crystal, space group, theory, remark, energy of mixing from Ga3AlN2P2 and In3AlN2P2 in the R3m structure [meV/atom]
In2GaAlN2P2, Pm, LDA, doubtful: it includes the strain energy of another functional's geometry, -10.97